First-principles data

Task: estimate the r2SCAN+rVV10 with HSE06 band edges result for monolayer Bi$_2$Se$_3$/VN (100) (remark: this method failed a lab check: a barrier's change between two contacts, against spectra).
Answer: electron barrier -0.978 eV

Task: estimate the HSE06 + SOC result for hole transport in Cs$_2$PdH$_4$ (space group P4$_2$/mnm) (remark: The holes are so heavy that they may hop rather than move in bands, which the calculation assumes).
Answer: Seebeck coefficient at 600 K (doping 1e+18 per cm³) 858 μV/K, Seebeck coefficient at 600 K (doping 1e+19 per cm³) 660 μV/K, Seebeck coefficient at 600 K (doping 1e+20 per cm³) 461 μV/K and Seebeck coefficient at 600 K (doping 1e+21 per cm³) 262 μV/K

Task: estimate the r2SCAN + SOC result for TiMnGe (space group P$\bar{6}$2m).
Answer: magnetic anisotropy constant 0.12 MJ/m³, magnetic anisotropy energy 0.034 meV per magnetic atom, magnetic anisotropy field 0.45 T, magnetic hardness parameter 0.59 and bound on the energy product 86 kJ/m³

Task: estimate the r²SCAN result for Mg$_{14}$ZnMnO$_{16}$ (space group P4/mmm).
Answer: mean field temperature 147 K, Curie Weiss temperature -145 K, magnon bandwidth 15 meV and fastest magnon speed 9.9 km/s

Task: estimate the r2SCAN+rVV10 result for Ba$_2$IrGe (space group Cm).
Answer: resistivity times mean free path along worst axis 212 ×10⁻¹⁶ Ω m²

Task: estimate the r²SCAN result for Fe$_2$NiIr (space group Pmmm).
Answer: field gradient Vzz (Ir) 17.4 ×10²¹ V/m², field gradient's asymmetry (Ir) 0.28, quadrupole coupling size (Ir) 344 MHz and highest NQR line (Ir) 174 MHz

Q: What does r²SCAN give for a neutral Sc monovacancy (VSc) in Y$_3$ScCu$_4$ (space group P4/mmm) (Sc-rich chemical potentials) (remark: ends as Y on Sc's site beside a vacancy of Y)?
A: The formation energy is 1.75 eV.

Task: estimate the r2SCAN + SOC result for Y$_2$Co$_2$Cu (space group Immm).
Answer: orbital moments (spins along c, Y) -0.005 μB

Q: What does r²SCAN give for 197Au Mössbauer spectroscopy of ordered Mg$_{0.5}$Zn$_{0.5}$Au (space group P4/mmm)?
A: The quadrupole splitting (Au) is -0.33 mm/s, the field gradient Vzz (Au) is -3.08 ×10²¹ V/m² and the field gradient's asymmetry (Au) is 0.00.

Task: estimate the LAK result for rock-salt lithium chloride.
Answer: longitudinal speed of sound 5.63 km/s, transverse speed of sound 3.30 km/s and Debye temperature 422 K
In the lab, LiCl (Fm-3m) shows a longitudinal speed of sound of 5.26 km/s (298 K), a transverse speed of sound of 3.046 km/s (rock salt, 295 K, Hill average of single-crystal constants, ultrasonic pulse) and a Debye temperature of 422 K (calorimetric, low-temperature limit).

Q: What does r2SCAN+rVV10 with HSE06 band edges give for a substitutional F impurity at the O site (FO) in C$_{10}$H$_{14}$Cl$_2$N$_4$O$_7$P$_2$ (space group C2/c) (8f (0.16, 0.3, 0.78), at equilibrium with the competing phases the host would decompose into) (remark: further charges may be stable)?
A: The formation energy with Fermi level at valence band top (charge +1) is -0.71 eV.

Task: estimate the r2SCAN+rVV10 with HSE06 band edges result for a cubic RhSi (100) contact on sillenite-type Bi$_{12}$SiO$_{20}$ (100) (remark: this method failed a lab check: a barrier's change between two metals on one substrate).
Answer: electron barrier 0.77 eV

Task: estimate the r2SCAN shifted to the HSE06 gap result for K$_3$CrPu$_2$S$_6$ (space group C2/m).
Answer: direct absorption at 589 nm 14 per μm

Task: estimate the r2SCAN + SOC result for Ni5Te (space group P-62m).
Answer: magnetic anisotropy constant -0.30 MJ/m³ and magnetic anisotropy energy -0.044 meV per magnetic atom

Q: What does r²SCAN give for La$_2$Rh$_3$Au$_4$ (space group Fmmm)?
A: The field gradient Vzz (Au) is -21.0 ×10²¹ V/m² and the field gradient's asymmetry (Au) is 0.66.

Task: estimate the r2SCAN+rVV10 result for 197Au Mössbauer spectroscopy of C$_{18}$H$_{20}$Au$_2$N$_8$ (space group P$\bar{1}$).
Answer: quadrupole splitting (Au) -9.69 mm/s, field gradient Vzz (Au) -91.3 ×10²¹ V/m² and field gradient's asymmetry (Au) 0.07